According to DFT-PBEsol, a nanosheet of HfTiS2Se2 (remark: doubtful: the gap is so narrow that the bands may be crossed or inverted) has a calculated minimum direct band gap of 0.147 eV.
According to DFT-PBEsol, CdZnO2 (Cm) (-3% biaxial strain in the (001) plane) (remark: doubtful: the gap is so narrow that the bands may be crossed or inverted) has a calculated minimum direct band gap of 0.040 eV.